Calculated properties

Compound  Case  Theory  Remark  ¹⁷O quadrupole coupling constant (C_Q) [MHz]  EFG tensor asymmetry
non-crystalline InGaZnO4 formed by cooling at 270 kelvin per picosecond  O atom (bonded to 2 In and 1 Zn; 3.57 Å from the defect) at interstitial H (charge -1; as a hydroxyl; nearest metals Ga at 2.5 Å, Zn at 2.6 Å, Ga at 2.6 Å, In at 2.8 Å and Ga at 3.0 Å)  r2SCAN  such values missed their lab check; a learned potential made the glass; metals trap two of the electrons, and in HSE06 such forms are almost never as stable as charge +1; includes a lasting rearrangement of the glass  5.93  0.70